DFT results

At the r²SCAN level, bcc Mo Σ5 (310)[001] symmetrical tilt grain boundary with Nb impurity (one solute atom per 0.78 nm²) (remark: this method missed its lab check) shows a ΔE_seg for the most stable segregation site, bulk Mo substitutional reference (negative = attractive) of -0.09 eV.